Within rev-vdW-DF2, cyclohexa-1,3-diene on the Ru(10-15) surface (1.69 nm² cell, chd: 1,3-cyclohexadiene) (remark: not checked against measurements; at best metastable in rev-vdW-DF2; a forced packing, past saturation) is found to have a mean adsorption energy per adsorbate (negative if bound) (4.1 per nm²) of -1.31 eV.